First-principles data

Crystal	Symmetry	Method	ρ [g/cm3]	Formation energy with respect to competing phases [meV per atom]
cesium hexachloromolybdate(IV)	Fm-3m	r2SCAN+U+rVV10	3.60	-61